DFT results

compound  space group  functional  lowest optical vibration at Γ [cm⁻¹]  highest vibration at Γ, with the longitudinal shift [cm⁻¹]
RhReAs2Te2  No. 18  r2SCAN+rVV10  105  289